* Ba4SrH10 (R-3m): r2SCAN formation energy -0.60 eV per atom
* Rb$_2$Ni$_2$CoS$_4$ (#69): r2SCAN formation energy -0.84 eV per atom
* Sc2Co2Ge (C2/c): r2SCAN formation energy -0.46 eV per atom
* Rb$_3$Pa$_2$Se$_5$Cl$_2$ (#139): r2SCAN+rVV10 formation energy -1.77 eV per atom